DFT results

MgIrBi in F4̄3m / r2SCAN+rVV10 / formation energy: -0.16 eV/atom
CaAg₄Au in F4̄3m / r2SCAN meta-GGA / formation energy: -0.21 eV/atom
Cs₇TlNi₈Cr₁₂O₄₈ in R3 / r2SCAN+U / formation energy: -1.75 eV/atom
Ti2V2W2MoZn in P4mm / DFT-LDA / formation energy: -0.11 eV/atom